DFT results

Formula  Case  Method  Remark  Smallest r(F–In) to a substrate atom [angstrom]  d_max(F–In_surf) [angstrom]  z coordinate relative to the highest non-hydrogen atom of the slab without adsorbate [angstrom]
bare bixbyite In2O3(111)  F atom (bonded to 2 In of the surface) of reacted XeF2 (split into FXe (on O) and F (on In)), coverage 0.56 per nm²  r2SCAN+rVV10  other products may be lower  2.21  2.33  0.3